Simulation summary

1. RhF6 + Ga(CH3)3 → Rh(CH3)F5 + Ga(CH3)2F TS (ligand exchange, gas phase), quartet path, step 1 of 2: ωB97X-D3(BJ) Rh-F distance (bond that the reaction breaks) 1.96 Å, Rh-F Mayer bond order (bond that the reaction breaks) 0.50, Ga-C distance (bond that the reaction breaks) 1.94 Å, Ga-C Mayer bond order (bond that the reaction breaks) 1.14, Rh-C distance (bond that the reaction forms) 4.07 Å, Rh-C Mayer bond order (bond that the reaction forms) 0.00
2. RhF6 + H2O2 → Rh(OOH)F5 + HF (gas-phase protonolysis): ωB97X-D3(BJ) Rh-F distance (reacting bond in the first reactant) 1.81 Å, Rh-F Mayer bond order (reacting bond in the first reactant) 0.90, Hirshfeld charge on the Rh in the first reactant 1.05 e, H-O distance (reacting bond in the second reactant) 0.97 Å, H-O Mayer bond order (reacting bond in the second reactant) 0.98
3. ligand-exchange channel of the gas-phase RhF6 + SiH3N(CH3)2 reaction leading to Rh(N(CH3)2)F5 + SiH3F: ωB97X-D3(BJ) Rh-F distance (reacting bond in the first reactant) 1.81 Å, Rh-F Mayer bond order (reacting bond in the first reactant) 0.90, Hirshfeld charge on the Rh in the first reactant 1.05 e, Si-N distance (reacting bond in the second reactant) 1.72 Å, Si-N Mayer bond order (reacting bond in the second reactant) 1.11, Hirshfeld charge on the Si in the second reactant 0.34 e
4. transition state for protolytic elimination of HF from RhF6 + CH3C(O)OH to form Rh(CH3C(O)O)F5 in the gas phase, multiplicity 4: ωB97X-D3(BJ) Rh-F distance (breaking bond) 2.74 Å, Rh-F Mayer bond order (breaking bond) 0.15, H-O distance (breaking bond) 1.70 Å, H-O Mayer bond order (breaking bond) 0.06, Rh-O distance (forming bond) 2.75 Å, Rh-O Mayer bond order (forming bond) 0.11
5. first-order saddle point on the gas-phase protolysis pathway from Rh(NH2)2F4 + NH3 to Rh(NH2)3F3 + HF, via the spin-doublet route: ωB97X-D3(BJ) (remark: spin-contaminated) Rh-F distance (breaking bond) 2.30 Å, Rh-F Mayer bond order (breaking bond) 0.40, H-N distance (breaking bond) 1.23 Å, H-N Mayer bond order (breaking bond) 0.51, Rh-N distance (forming bond) 2.01 Å, Rh-N Mayer bond order (forming bond) 0.82